DFT results

Compound & Symmetry & Functional & Reaction exothermicity with solid iron [eV per atom] & First-step iron uptake by weight of starting material [%] \\
\hline
trigonal U₅CN₃ & P3m1 & r²SCAN & 0.00 & 0.0 \\